Computed values

Formula & Symmetry & Case & Method & Remark & Result \\
\hline
Cu & Fm-3m & (100) cleavage with Zr replacing Cu atoms at the fracture plane, Zr areal density 3.92 nm⁻², i.e. 1 per 4 in-plane primitive cells, uncharged cell, interlayer spacing 1.79 Å at the cut & r2SCAN & - & cohesive stress at a rigid separation of 2.2 Å 5.00 GPa \\
Si0.5Ge0.5(100) with Si–OH and Ge–H on every dimer, alternating sides along the dimer row & - & F atom (in F2N; bonded to N; accepting an H bond from O; one of 2 alike) of reacted NF3 (split into F2N (on Ge) and F (on Si)), adsorbed at a surface density of 0.82 × 10¹⁴ per cm² & r2SCAN ΔSCF on r2SCAN+rVV10 geometries & one random arrangement of the alloy; other products may be lower; less sure, as electrons probably drifted into a level that the hole pulls down & F 1s core ionization energy (relative to the vacuum level of the surface with no adsorbate, calibrated using one experimental peak) 690.28 eV \\
Zn2SnO4 (P4122) doped with Ge on 3.12% of the Zn sites (7.7×10²⁰ cm⁻³) & - & charge-neutral periodic doping, site bonded to 6 oxygen atoms, cell fixed to the undoped r2SCAN lattice, dopant site symmetry 2, no spin-orbit interaction & LAK on r2SCAN geometries & the same calculation in HSE06 missed its lab check; another form is close in energy, and other methods may prefer it & calculated doping-induced change in the separation of the host-like conduction and valence band edges -0.133 eV \\
reaction H2O2 + Si(OH)2(NHSiH3)2 → SiH3(NH2) + Si(OH)2(OOH)(NHSiH3) in aqueous solution & - & 1 M undissociated species in pure water, implicit solvent only & ωB97M-V/C-PCM//B3LYP-D4 & checked against only a few measurements & ΔG_rxn at 25 °C -18.4 kJ/mol \\
alpha-quartz SiO2 & P3221 & Al on Si's site next to Ge on Si's site, net spin 2 μB at charge +1 and 1 μB at charge 0, in a metastable form at charge +1 & HISS & the pair isn't bound at some charges; the carrier changes its orbital on the way; from an extrapolated curve; such barriers missed their lab check, and real ones can be far lower & Marcus-theory energy barrier to hole capture, initial charge 0 0.13 eV \\
polar Pca2₁ phase of HfO2 with 3.12 cat.% Ca and 6.25 cat.% Nb & - & zero pressure, single Hf29Nb2CaO64 SQS realization, lowest switching path found with all atoms free to move independently, 32 f.u. & HSE06 on r2SCAN+rVV10 geometries & not checked against measurements & barrier height for polarization switching 65.8 meV per formula unit \\
amorphous oxide with a metal composition of In:Ga:Zn = 2:1:3 & - & 11 non-hydroxyl O atoms (those within 4 Å of the defect) at interstitial H (charge -1; as a hydroxyl; nearest metals Zn at 2.5 Å, Zn at 2.6 Å, In at 2.8 Å, Ga at 3.0 Å and In at 3.2 Å) & r2SCAN & not checked against measurements; a learned potential made the glass; it may ionize in a larger cell; metals trap two of the electrons, and in HSE06 such forms are almost never as stable as charge +1; includes a lasting rearrangement of the glass; without the cell's charged background, about 0.2 eV higher per unit of positive charge & mean initial-state ΔEB(O 1s) relative to the same atoms with no defect 0.08 eV \\
adsorbed C2H5 on Mo(110) (cyclopentadienyl precoverage 2.3 nm⁻²) & - & surface cell area 1.75 nm² & rev-vdW-DF2 & - & total net Bader charge summed over the adsorbate atoms -0.55 e; adsorption-induced work function shift Δφ -0.05 eV; largest harmonic frequency of the adsorbed species 3009 1/cm \\